First-principles data

formula, system, theory, zero-point energy [kJ/mol], coordination number of Au
aqueous [Au(C3H2O4)2]⁻, "square planar, singlet, ligand bound by 4 carboxyl O; ligand, in any protonation state: malonate", B3LYP-D4/C-PCM with no outer waters, 289.3, 4